Simulation summary

## Li₄Cd₂SiGeO₈ in #5
revTPSS results
CBM effective mass: 0.43 m_0

## HfSSe in #12, two-dimensional (2D) nanosheet, 2 layers
PBE+D3(BJ) results
CBM effective mass: 0.32 m_0

## GeBi₂Se₄ in #160
rev-vdW-DF2 results
CBM effective mass: 0.31 m_0

## GaAlSbAs in #24
PBEsol+D3(BJ) results
CBM effective mass: 0.04 m_0

## PbFCl-type BaFCl
PBE results
CBM effective mass: 0.58 m_0

## rhombohedral MoS₂, two-dimensional (2D) nanosheet, 1 layer
PBE+D3(BJ) results
CBM effective mass: 0.48 m_0

## WMoS2Se2 in Cm
GLLB-SC results
remark: doubtful
CBM effective mass: 0.62 m_0

## InGa3Te2SeS in Cm
rev-vdW-DF2 results
remark: doubtful: the gap is so narrow that the bands may be inverted
CBM effective mass: 0.19 m_0